Calculated properties

bare W(110) vs. amorphous Si3N4 (4.3 nm⁻² NH2, 4.3 nm⁻² NH), initial uptake of HfCl4 after the inhibitor isopropanol (100 Pa; a layer with a one-molecule gap in each cell wherever it stays), P_prec = 10 Pa
functional: transition-state theory on rev-vdW-DF2//r²SCAN+rVV10 (no better than guessing on published processes)
remark: this method missed its lab check on sticking probabilities; first steps on ideal surfaces, not a film's selectivity; one patch of a glass that a learned potential made; the slab has a lower form; this approach missed its lab check on selectivity; uptake on Si3N4 is rough; uptake on W(110) is rough
log10 of the uptake rate ratio of W(110) to Si3N4 at 150 °C: 0.0
log10 of the uptake rate ratio of W(110) to Si3N4 at 250 °C: 0.0
log10 of the uptake rate ratio of W(110) to Si3N4 at 350 °C: -0.6